Simulation summary

HF/Ge(100) at a coverage of 4.7 HF per nm² (starting from the clean p(2×2) buckled-dimer surface), recoil ejection of H from the surface, 1.28 nm² slab at 0 K, H launched at 3.387 eV along the outward normal from 0.16 Å below the top atom, 1 bond to substrate Ge, single run by r²SCAN molecular dynamics => rise of the H (at 2.25 fs) 0.53 Å, rise of the H (at 5.37 fs) 1.05 Å, rise of the H (at 10.31 fs) 1.57 Å, rise of the H (at 16.32 fs) 2.00 Å